compound & symmetry & system & theory & remark & result \\
\hline
ScHf$_{4}$Ti$_{2}$N$_{8}$ & C2/m & He interstitial defect & DFT (r2SCAN) & in a cell of 15 atoms & He binding energy (one added atom) -0.74 eV; partial atomic volume of a single added He atom 1.5 Å^3 \\
Sc$_{6}$Rh$_{16}$Si$_{7}$ & Fm$\bar{3}$m & He interstitial defect & DFT (r2SCAN) & - & He binding energy (one added atom) -1.08 eV; partial atomic volume of a single added He atom 2.1 Å^3; Δμ$_{tot}$ of the cell upon incorporation of a single He atom 0.00 Bohr magnetons \\
ZrCuAs2 & P4/nmm & interstitial He & DFT (r2SCAN) & in a cell of 16 atoms & He binding energy (one added atom) -2.49 eV; partial atomic volume of a single added He atom 10.1 Å^3 \\
Y3ZrPt12 & P4/mmm & interstitial He & DFT (r2SCAN) & in a cell of 32 atoms & He binding energy (one added atom) -3.78 eV; partial atomic volume of a single added He atom 8.4 Å^3 \\